DFT results

r2SCAN+rVV10//rev-vdW-DF2 run on N₂(ads) on (Co,Si)-terminated CoSi(100) (Si precoverage = 15.4 atoms/nm²), 1.17 nm² cell (remark: the same calculation in rev-vdW-DF2 missed its lab check on clean surfaces; the slab's lower magnetic state isn't used; it binds differently on the clean surface) finished: shift in adsorption energy vs. the clean surface (positive if weaker) = 0.97 eV
RPBE//rev-vdW-DF2 run on Al(dmap) adsorbed on Al-terminated θ-CuAl2(001) precovered with 2.7 dmap per nm², 1.83 nm² cell, dmap: 1-dimethylamino-2-propoxide (remark: the same calculation in rev-vdW-DF2 missed its lab check on clean surfaces; the surface itself rearranges; the search may have missed a lower arrangement of the layer; the clean surface's cell may differ in width; it binds differently on the clean surface) finished: shift in adsorption energy vs. the clean surface (positive if weaker) = 1.75 eV